Computed values

We ran r2SCAN+rVV10//rev-vdW-DF2 on TiBr2* + H* → TiBr* + HBr* on Al-terminated Al3Ti(110) (remark: this method puts whole depositions too far uphill; the program warned about an electronic state) and found that its reaction energy (each species adsorbed separately) is 2.05 eV.
When an O atom (neighbours Ga at 1.87 Å (which has 4 O), In at 2.13 Å (4 O), In at 2.15 Å (4 O); 3.08 Å from the defect) at an O vacancy (charge +1; the missing O was bonded to 1 In, 1 Ga and 1 Zn; nearest metals Zn at 1.9 Å, In at 2.1 Å, Ga at 2.1 Å, Ga at 3.1 Å and Zn at 3.7 Å) in amorphous InGaZnO4 of low density (4.75 g/cm³) is calculated with r2SCAN (remark: a learned potential made the glass; this form is never the stable one in HSE06), the net s spin on the atom (in its PAW sphere) is 0.012 electrons and the net p spin on the atom (in its PAW sphere) is 0.070 electrons.
When Ru(dmbd)(CO)3 adsorbed on Ru/Si-terminated CsCl-type RuSi(110) (dmbd: 2,3-dimethylbutadiene) is calculated with detailed balance with unit sticking on r2SCAN+rVV10//rev-vdW-DF2 (remark: the same calculation in rev-vdW-DF2 missed its lab check on binding energies), the log10 of the desorption rate constant in s⁻¹ (200 °C) is 7.4, the log10 of the desorption rate constant in s⁻¹ (300 °C) is 9.1 and the log10 of the desorption rate constant in s⁻¹ (400 °C) is 10.3.
When perovskite SrTiO3 with 1 Hf for Ti in 4 formula units ((001) film clamped to the lattice of LaNiO3, space group P4, pseudocubic axes a ≤ b, single domain at 0 K and fixed strain) is calculated with r2SCAN+rVV10 with PBEsol's Born charges and ε∞ (remark: this method missed its lab check; for one orientation of the dopants; the cell is polar, so this may be a frozen ferroelectric's response; omits the quantum motion that keeps real SrTiO3 non-polar), the permittivity between fields of ±1 MV/cm (normal to the film) is 39.9, the polarization induced by 1 MV/cm (normal to the film, in the stiffer sense) is 3.29 μC/cm² and the energy density stored at 1 MV/cm (normal to the film, in the stiffer sense) is 1.60 J/cm³.
We ran HISS on an O vacancy near the interface of amorphous Al2O3 on β-Ga2O3(-201) (1.1 Å into the β-Ga2O3 from interface 1) (remark: one site in one model; shallow levels aren't counted) and found that its stable charge with the Fermi level at the VBM of β-Ga2O3 is 2 e and its stable charge with the Fermi level at the CBM of β-Ga2O3 is 0.00 e.
We ran r2SCAN+rVV10 on the reaction AsH3(g) → AsH2* + H* (dissociative adsorption; AsH2 goes to the Ge adatom and H to the Ge rest atom) at an adatom and the nearest rest atom (bare Ge and bare Ge) on clean Ge(111)-(2×2) with adatoms (in-plane supercell area 1.66 nm²) and found that its As-Ge distance at the transition state (a bond that the reaction forms) is 2.62 Å, its H-Ge distance at the transition state (a bond that the reaction forms) is 1.91 Å, its As-H distance at the transition state (a bond that the reaction breaks) is 1.73 Å and its lower bound on the transition state's imaginary frequency is 338 cm-1.
We ran r2SCAN+rVV10//rev-vdW-DF2 on CN adsorbed on Al/Co-terminated CoAl(110) (slab cell with a surface area of 0.91 nm²) (remark: not checked against measurements; the surface itself rearranges; at best metastable in rev-vdW-DF2; the energy of spin polarization is rev-vdW-DF2's; the slab's lower magnetic state isn't used) and found that its mean formation energy per adsorbate (7.7 per nm², against CH4(g), NH3(g) and H2(g)) is 2.21 eV.
We ran r2SCAN+rVV10 on polar orthorhombic (Pca21) Hf0.5Zr0.5O2 with Al on 12.5% of the cation sites, Ce on 6.25% of the cation sites and compensating vacancies on 3.12% of the O sites (stress-free, one quasi-random Hf13Zr13Al4Ce2O62 cell, uniform polarization reversal with oxygen crossing the cation planes, through Pbcm) and found that its mean travel of the anions relative to the cations is 0.883 Å and its effective charge of an anion over its travel is -2.04 e.
When the gas-phase reaction LaCp3 + NH3 → LaCp2(NH2) + CpH is calculated with transition-state theory on ωB97M-V//PBE0-D3(BJ) (remark: not checked against measurements; the saddle lies below the separated products; the barrier from the reactants' complex may be much higher), the log10 of the rate per molecule in s⁻¹ under 100 Pa of the co-reactant (200 °C) is -7.3, the log10 of the rate per molecule in s⁻¹ under 100 Pa of the co-reactant (300 °C) is -5.5 and the log10 of the rate per molecule in s⁻¹ under 100 Pa of the co-reactant (400 °C) is -4.2.
When tetragonal Mo5Si3 (No. 140) (off-stoichiometric, +0.2 at.% Si) is calculated with RPBE + transition-state theory with r2SCAN vibrations (remark: the same calculation in r2SCAN missed its lab check on diffusion in compounds; a lower path may exist), the Arrhenius activation energy at 300 °C of the net-transport (not tracer) diffusivity of whole formula units (along c) is 3.16 eV, the log10 of the net-transport (not tracer) diffusivity of whole formula units in cm²/s at 100 °C (along c) is -41.2, the log10 of the net-transport (not tracer) diffusivity of whole formula units in cm²/s at 300 °C (along c) is -26.3 and the log10 of the net-transport (not tracer) diffusivity of whole formula units in cm²/s at 400 °C (along c) is -22.2.
When a rutile-based superlattice of TiO2 and SnO2 layered parallel to the (110) plane (1 and 1 cation planes in turn, stress-free, space group Pm, the ideal rutile cell's axes a ≤ b, single domain at 0 K and fixed strain) is calculated with PBEsol (remark: the same calculation in r2SCAN+rVV10 missed its lab check; the cell is polar, so this may be a frozen ferroelectric's response; undoped rutile TiO2 comes out much too soft), the lowest principal static permittivity is 18.8, the middle principal static permittivity is 24.6 and the highest principal static permittivity is 97.7.
When gaseous TaCl(OH)⁺ (cation of: chloro(hydroxo)tantalum) is calculated with ωB97M-V//ωB97X-D3(BJ), the ground-state spin multiplicity is 3.
When substitutional aluminum on the zirconium site in m-ZrO2 (charge +1, spin 1, about C1 symmetry, nucleus: O with 1 Al at 2.10 Å and 2 Zr at 2.28 to 2.41 Å, with the most spin) is calculated with DD-PBE0 on HSE06 geometries (remark: a lower, rearranged state exists), the isotropic ¹⁷O hyperfine coupling a is -24.6 MHz, the axial ¹⁷O hyperfine coupling b (A∥ = a + 2b) is -62.3 MHz, the quadrupole coupling eQVzz/h of ¹⁷O is -13.9 MHz and the net spin on the atom (in its Voronoi cell) is 0.900 electrons.
We ran optB88-vdW//rev-vdW-DF2 on the (10-13) facet of hexagonal VSi2 (No. 180) (outer planes as cut: Si2/V/Si2/Si at depths of 0.0/0.3/0.6/0.9 Å) (remark: not checked against measurements) and found that its work function is 4.60 eV. In experiments on VSi2 (P6222), the work function is 3.2 eV (298 K).
When a single adsorbed palladium atom on bare (0001)-oriented theta-TaN terminated by its tantalum plane is calculated with rev-vdW-DF2 (remark: the same calculation in r2SCAN+rVV10 missed its lab check on barriers), the hopping diffusion barrier in the easiest direction is 0.400 eV.
When As in place of one Ru atom 2.3 Å below the stepped Ru(10-15) surface is calculated with r2SCAN+rVV10 on rescaled rev-vdW-DF2 geometries (remark: the same calculation in rev-vdW-DF2 missed its lab check on pure metals), the substitution energy (As taken from gaseous AsH3 minus 3/2 H2, Ru returned to solid Ru) is -0.27 eV and the segregation energy (from the like site 3.9 Å deep, negative if this site is favored) is -0.42 eV.